Within PBEsol on HSE06 geometries, the model's only O atom bonded to three In in the amorphous InGaZnO4 in a stack of amorphous SiO2 film on amorphous InGaZnO4 (remark: atoms' shifts narrowly missed their lab check; one small model of the interface) is found to have an initial-state O 1s binding-energy shift (relative to the mean line inside the amorphous InGaZnO4) of 0.09 eV. the wet-etch step in which aqueous OH⁻ breaks the Ga-As bond of the GaAs cluster model Ga(OH)2(H2O)-AsH2 (1 further explicit water, etchant at 1 mol/L, hydrolysis) was studied in r2SCAN-D4/SMD//B3LYP-D4 (remark: this method missed its lab check; in ωB97M-V/SMD it lies below a neighboring minimum, so is no barrier from that side; includes the metal's uptake of water; the metal may hold too few waters; with so few waters the separated reactants lie too high, so the etchant seems too reactive), where its Gibbs energy of the second transition state relative to the separated reactants (H transfer, 25 °C) equals -10.9 kJ/mol. Within DD-PBE0 on HSE06 geometries, Ni on Si's site in diamond cubic Si (Fd-3m) (charge +1, spin 1/2, about C3v symmetry, nucleus: Ni with 4 Si at 2.28 to 2.29 Å, part of the defect and with the most spin) (remark: transition-metal guests' couplings missed their lab check; sensitive to the k-mesh; much of the isotropic part may be the PAW potential's error; rough, as it's sensitive to the k-mesh; the orbital term is left out, and may be large) is found to have an isotropic ⁶¹Ni hyperfine coupling a of 4.98 MHz. Within DFT-r2SCAN, Gd-substituted wurtzite AlN (33.3% cation-site substitution) ((0001) film, -2% biaxial strain, one Al32Gd16N48 SQS) (remark: the same calculation in r2SCAN+rVV10 missed its lab check) is found to have an electromechanical coupling kt² of 4.9 %. Within harmonic transition-state theory on optB88-vdW//rev-vdW-DF2, breakdown of CCHCO already adsorbed on cobalt (0001) into CHC* and CO* (remark: the same calculation in rev-vdW-DF2 missed its lab check on barriers) is found to have a log10 of the forward rate constant in s⁻¹ (200 °C) of 8.2, a log10 of the forward rate constant in s⁻¹ (300 °C) of 9.2, a log10 of the forward rate constant in s⁻¹ (400 °C) of 9.9 and a log10 of the backward rate constant in s⁻¹ (300 °C, per site at unit coverages) of 0.9. The reaction Mo(CO)6 → Mo(CO)5* + CO at a full inhibitor layer of 1-octanethiol (bound by OctSH + OH* → C8H17S* + H2O; 4.5 per nm²) on amorphous Al2O3 with 7.2 OH per nm² (1.11 nm² cell) was studied in rev-vdW-DF2//r2SCAN+rVV10 (remark: not checked against measurements; from a constrained structure, not a true saddle; one patch of a glass that a learned potential made; the slab has a lower form), where its transition-state energy (relative to the separated reactants) equals 4.30 eV and its activation barrier (from the adsorbed state) equals 4.66 eV. gaseous MnH (name: manganese monohydride) was studied in B2GP-PLYP-D3(BJ)//ωB97X-D3(BJ) (remark: the quintet is spin-contaminated, so the true gap may differ much; a ground state's spin is unsure), where its electronic energy of the quintet relative to the septet equals 0.21 eV. CH3I adsorbed on NiSi(111) exposing both Ni and Si atoms was studied in RPBE//rev-vdW-DF2 (remark: the same calculation in rev-vdW-DF2 missed its lab check), where its adsorption energy (negative if bound) equals -0.04 eV and its formation energy (against CH4(g), HI(g) and H2(g)) equals 0.69 eV. the gas-phase reaction Ru(allyl)2(CO)2 + NH3 → Ru(allyl)(NH2)(CO)2 + propene was studied in transition-state theory on ωB97M(2)//PBE0-D3(BJ) (remark: not checked against measurements; the saddle lies below the separated products; the barrier from the reactants' complex may be much higher), where its log10 of the rate per molecule in s⁻¹ under 100 Pa of the co-reactant (200 °C) equals -6.7, its log10 of the rate per molecule in s⁻¹ under 100 Pa of the co-reactant (300 °C) equals -5.2 and its log10 of the rate per molecule in s⁻¹ under 100 Pa of the co-reactant (400 °C) equals -4.1. Within ωB97M-V/SMD//B3LYP-D4, the aqueous cleavage of the In-P bond of In(OH)2(H2O)-PH2 (a cluster model of InP) by acetic acid (3 further explicit waters, etchant at 1 mol/L, a path on which the metal first binds the new group) (remark: this method missed its lab check; the metal has fewer neighbors than in many solids, so may react far more easily than its film; the metal may hold too few waters; ωB97M-V's barriers on metals are below measured ones) is found to have a gas-phase electronic part of the Gibbs energy barrier at 25 °C of 150.0 kJ/mol, a continuum solvation part of the Gibbs energy barrier at 25 °C of -36.6 kJ/mol, a zero-point part of the Gibbs energy barrier at 25 °C of -14.7 kJ/mol, a thermal enthalpy part of the Gibbs energy barrier at 25 °C of -2.1 kJ/mol and an entropic (-TΔS) part of the Gibbs energy barrier at 25 °C of 4.8 kJ/mol. Within DFT-r2SCAN, an In atom (with a share of the trapped electrons; neighbours O at 2.13, 2.15, 2.18 and 2.59 Å; nearest metal In at 2.91 Å; 4.44 Å from the defect) at interstitial H (charge -1; as a hydroxyl; nearest metals Ga at 2.4 Å, In at 2.4 Å, Zn at 2.6 Å, In at 2.8 Å and In at 3.1 Å) in amorphous In-Ga-Zn oxide (In:Ga:Zn = 10:1:1) (remark: not checked against measurements; a learned potential made the glass; metals trap two of the electrons, and in HSE06 such forms are almost never as stable as charge +1; includes a lasting rearrangement of the glass; without the cell's charged background, about 0.2 eV higher per unit of positive charge; with the core hole its sign may differ) is found to have an initial-state In 1s binding-energy shift (relative to its element's mean in the defect-free film) of 0.45 eV and an initial-state In 1s binding-energy shift (relative to the same atom without the defect) of 0.29 eV. a lone O ad-atom on Al(111) was studied in r2SCAN+rVV10, where its distance to the nearest Al atom (at the easiest hop's saddle) equals 1.76 Å, its height above the clean surface's outermost atom (at the easiest hop's saddle) equals 0.92 Å and its magnitude of its Hirshfeld spin moment (at the easiest hop's saddle) equals 0.00 μB.